Formula; Space group; Functional; Remark; Energy of mixing from ZrPt2Se3Te3 and ZrSn2Se3Te3 in the P3m1 structure [meV/atom]
Pt₃Se₆SnTe₆Zr₂; Cm, monoclinic; PET-OMAD-S (machine-learned potential); doubtful: it includes the strain energy of another functional's geometry; -14.50